DFT results

| formula | symmetry | method | calculated band gap E_g [eV] |
|---|---|---|---|
| GaPt4Ba2Sb3 | P-4m2 | DFT-r2SCAN | 0.00 |
| Ba8Sb5Cl | I-4 | DFT-HSE06 | 1.43 |
| Yb2Si2O7 | C2/m | DFT-HSE06 | 4.80 |
| Mo3Ba2O10 | C2/m | DFT-HSE06 | 1.33 |
| Li2AuAs | Cmcm | DFT-HSE06 | 0.00 |
| NaLaSiO4 | Pnma | DFT-HSE06 | 6.06 |
| Ga2SnI6 | R3 | DFT-HSE06 | 2.63 |
| Na4Yb2SiP4 | Cc | DFT-r2SCAN | 0.00 |